InGa$_6$P$_7$ (R3m); DFT (r2SCAN); volume per atom: 21 Å^3/atom
MgAl2Te4 (R-3m); rev-vdW-DF2; volume per atom: 31 Å^3/atom
W$_2$GaC (R3m), under biaxial strain of +1.2% in the (0001) plane; DFT (r2SCAN); lowest zone-center optical phonon frequency (negative if imaginary): 105.5 cm-1
Ti2Ni (I4/mmm), +2.4% biaxial strain in the (001) plane, other dimensions held; DFT (LDA); mean density of states in a window of roughly ±0.2 eV centred on E$_F$: 0.751 states/eV per atom; average Fermi velocity: 3.458 10⁵ m/s; strain energy per atom: 17.46 meV atom⁻¹; average of the two in-plane principal stresses (tension taken as positive): 8.106 GPa